## F on O's site in amorphous Ga-Zn oxide (Ga:Zn = 1:2)
DD-PBE0 results
remark: a learned potential made the glass; not checked against measurements; a lower hop is often missed; one hop doesn't show how mobile it is; the sites that gave a value needn't be typical
standard deviation over sites of the lowest single-hop barrier for F migration, charge +1: 0.43 eV

## rock-salt ZnO doped with 25 at.% Mn (cation basis), no applied stress, one SQS realization with cell contents Zn₃₆Mn₁₂O₄₈
r²SCAN+rVV10 results
remark: not checked against measurements
cell parameter a: 4.297 Å